Simulation summary

Formula	Space group	System	Method	Remark	Result
Sn4BiTe5(110)	No. 87	14.1 Å film	r²SCAN	-	mean distance to the nearest neighbour 3.014 Å; distance between the film's outermost nuclei 12.62 Å; shortest distance between two atoms 2.942 Å
TlF(010)	No. 59	17.8 Å film	HSE06	-	mean distance to the nearest neighbour 2.509 Å; distance between the film's outermost nuclei 15.21 Å; shortest distance between two atoms 2.461 Å
Mg2CdZnS4(010)	No. 8	9.9 Å film	r²SCAN	-	mean distance to the nearest neighbour 2.370 Å; distance between the film's outermost nuclei 8.391 Å; shortest distance between two atoms 2.245 Å
Ir8Rh2Co(001)	No. 12	5.8 Å film	r²SCAN	-	mean distance to the nearest neighbour 2.585 Å; distance between the film's outermost nuclei 4.927 Å; shortest distance between two atoms 2.509 Å
PrCu2Si2(100)	No. 139	4.0 Å film	PBEsol	-	mean distance to the nearest neighbour 2.462 Å; distance between the film's outermost nuclei 2.147 Å; shortest distance between two atoms 2.333 Å
SrNiGe2(001)	No. 63	4.2 Å film	r²SCAN	-	mean distance to the nearest neighbour 2.555 Å; distance between the film's outermost nuclei 2.534 Å; shortest distance between two atoms 2.316 Å
MgNiIn(010)	No. 62	6.4 Å film	r²SCAN	-	mean distance to the nearest neighbour 2.567 Å; distance between the film's outermost nuclei 4.388 Å; shortest distance between two atoms 2.527 Å
K2TlPO4(100)	No. 44	14.2 Å film	HSE06	-	mean distance to the nearest neighbour 1.919 Å; distance between the film's outermost nuclei 13.48 Å; shortest distance between two atoms 1.520 Å
FrCuO(100)	No. 63	15.2 Å film	HSE06	-	mean distance to the nearest neighbour 2.239 Å; distance between the film's outermost nuclei 12.19 Å; shortest distance between two atoms 1.818 Å
BaMgGa3	-	slab model of the (100) surface, about 14 Å thick, with Sn for the outermost Ga	PBEsol	-	mean distance to the nearest neighbour 2.829 Å; height between the outermost atoms 12.85 Å; distance from a replaced site to the nearest atom of the rest of the film 2.705 Å
Zr3Ag5	-	slab model of the (110) surface, about 7 Å thick, with Zn for the outermost Ag	PBEsol	-	mean distance to the nearest neighbour 2.789 Å; height between the outermost atoms 4.776 Å; distance from a replaced site to the nearest atom of the rest of the film 2.715 Å
Ni2InSn2	-	slab model of the (100) surface, about 9 Å thick ({100} on the underlying tetragonal axes), with Sb for the outermost Sn	PBEsol	-	mean distance to the nearest neighbour 2.583 Å; height between the outermost atoms 7.014 Å; distance from a replaced site to the nearest atom of the rest of the film 2.596 Å
CeO2	-	slab model of the (111) surface, about 9 Å thick, with Se for the outermost O	PBEsol	-	mean distance to the nearest neighbour 2.436 Å; height between the outermost atoms 9.749 Å; distance from a replaced site to the nearest atom of the rest of the film 2.824 Å
NiSi(100)	No. 59	7.4 Å film	r²SCAN	-	mean distance to the nearest neighbour 2.293 Å; distance between the film's outermost nuclei 5.811 Å; shortest distance between two atoms 2.253 Å
Mn3Fe(100)	No. 139	5.2 Å film	PBEsol	doubtful	mean distance to the nearest neighbour 2.392 Å; distance between the film's outermost nuclei 3.472 Å; shortest distance between two atoms 2.372 Å
Ga5PAs4	Imm2	(100) surface, 4.0 Å film	r²SCAN	-	mean distance to the nearest neighbour 2.354 Å; distance between the film's outermost nuclei 2.609 Å; shortest distance between two atoms 2.282 Å